First-principles data

compound, space group, case, theory, remark, result
BaSrGa3Al, P3m1, -, DFT (PBEsol), -, density of states within about 0.2 eV of the Fermi energy 0.559 states/eV per atom
AlGaP2(001) surface, Pmmn, film 7.2 angstroms in thickness, DFT-LDA, doubtful, density of states within about 0.2 eV of the Fermi energy 0.260 states/eV per atom
Co, -, "(0001) thin film, ~12 Å thick, outermost Co replaced by Ir", DFT (PBE), -, density of states within about 0.2 eV of the Fermi energy 1.016 states/eV per atom; near-EF spin polarization -30.02 %; largest atomic spin magnetic moment 1.724 μ_B
ScAgGe, -, "(10-10) film, about 8 Å thick (on the ordered crystal's own axes), with Au for the outermost Ag", r2SCAN+rVV10, -, density of states within about 0.2 eV of the Fermi energy 0.470 states/eV per atom
TiS2, P-3m1, -, PBE+D2, doubtful, density of states within about 0.2 eV of the Fermi energy 0.177 states/eV per atom
monoclinic WP2(100) surface, -, film 3.7 angstroms in thickness, DFT (PBEsol), -, density of states within about 0.2 eV of the Fermi energy 0.578 states/eV per atom
Ta2VSi6, C222, "(001) surface, 19.6 Å film", vdW-DF, -, density of states within about 0.2 eV of the Fermi energy 0.629 states/eV per atom
LaFe2P2, -, "(101) thin film, thickness t ≈ 7 Å (ordered-cell indices)", DFT (PBEsol), doubtful, density of states within about 0.2 eV of the Fermi energy 1.095 states/eV per atom
PtGe2(010) surface, Pnnm, film 15.5 angstroms in thickness, DFT (PBEsol), -, density of states within about 0.2 eV of the Fermi energy 0.447 states/eV per atom
FeB-type TiSi(100) surface, -, film 6.5 angstroms in thickness, DFT (PBEsol), doubtful, density of states within about 0.2 eV of the Fermi energy 0.559 states/eV per atom
fluorite-type CoSi2(111) surface, Fm-3m, film 18.4 angstroms in thickness, revPBE, -, density of states within about 0.2 eV of the Fermi energy 0.474 states/eV per atom
TaNb3S8(100) surface, Cmmm, film 12.7 angstroms in thickness, WC, -, density of states within about 0.2 eV of the Fermi energy 0.553 states/eV per atom
Ge2Sn, P-3m1, -, DFT (PBEsol), -, density of states within about 0.2 eV of the Fermi energy 0.056 states/eV per atom
TiCoNi2Al2, Amm2, -, DFT (r2SCAN), -, density of states within about 0.2 eV of the Fermi energy 0.595 states/eV per atom
MnP-type IrSi, Pnma, -, rev-vdW-DF2, -, density of states within about 0.2 eV of the Fermi energy 0.406 states/eV per atom
θ-TaN(11-20) surface, -, film 4.4 angstroms in thickness, DFT (PBEsol), -, density of states within about 0.2 eV of the Fermi energy 1.061 states/eV per atom
Cu2Ni3Sn2(001) surface, C2/m, film 9.7 angstroms in thickness, DFT (PBE), -, density of states within about 0.2 eV of the Fermi energy 0.694 states/eV per atom
TiCrSb2(10-10) surface, P-3m1, film 10.5 angstroms in thickness, PW91, -, density of states within about 0.2 eV of the Fermi energy 0.591 states/eV per atom; near-EF spin polarization -6.85 %; largest atomic spin magnetic moment 3.064 μ_B
WMoO5, Amm2, -, DFT (PBEsol), -, density of states within about 0.2 eV of the Fermi energy 0.309 states/eV per atom
AuCuSnBi(11-20) surface, P3m1, film 4.4 angstroms in thickness, DFT (r2SCAN), -, density of states within about 0.2 eV of the Fermi energy 0.336 states/eV per atom
Fe5Co(010) surface, Cmmm, film 17.9 angstroms in thickness, DFT (PBEsol), -, density of states within about 0.2 eV of the Fermi energy 0.786 states/eV per atom; near-EF spin polarization 4.12 %; largest atomic spin magnetic moment 2.590 μ_B
CoFe, -, "(110) film, about 8 Å thick", DFT (r2SCAN), -, density of states within about 0.2 eV of the Fermi energy 0.447 states/eV per atom; near-EF spin polarization -38.73 %; largest atomic spin magnetic moment 3.151 μ_B
MoFe2B4(001) surface, Immm, film 6.3 angstroms in thickness, DFT-LDA, -, density of states within about 0.2 eV of the Fermi energy 0.571 states/eV per atom; near-EF spin polarization -41.02 %; largest atomic spin magnetic moment 1.772 μ_B
fluorite-type PtGa2(110) surface, -, film 8.4 angstroms in thickness, DFT (PBE), -, density of states within about 0.2 eV of the Fermi energy 0.377 states/eV per atom